{"formula": "hydroxylated (0001) surface of α-Al2O3 with a bridging OH density of 15.3 nm⁻²", "case": "Al atom (in AlHO; bonded to O, and to 3 O of the surface) of the adsorbed product of the step (O)2AlMe* + H2O → (O)2Al(OH)* + CH4 (earlier: AlMe3 monomer binds at O-H and loses Me as CH4, then the grafted group loses Me as CH4 to another O-H), adsorption density 0.73 nm⁻²", "xc": "r2SCAN ΔSCF on r2SCAN+rVV10 geometries", "remark": "not checked against measurements; the product may have lower forms", "core-level shift (CLS) of Al 2p3/2 relative to aluminum coordinated to 3 C in the free AlMe3 molecule [eV]": -1.55, "initial-state part of the Al 2p3/2 shift (relative to Al bonded to 3 C in gaseous AlMe3) [eV]": -0.89, "final-state (screening) part of the Al 2p3/2 shift (relative to Al bonded to 3 C in gaseous AlMe3) [eV]": -0.66}
{"formula": "bare RuAl(110)", "case": "surface Al atom (bonded to 6 Ru and 3 Al, and to N and C of the adsorbate; 0.3 Å below the adsorbate-free surface's top heavy atom) beside intact adsorbed pyridine, coverage 1.00 per nm²", "xc": "PBEsol ΔSCF on r2SCAN+rVV10 geometries", "remark": "its lab check passed, but had no case like this", "Al 2p3/2 CLS relative to the substrate component [eV]": 0.49}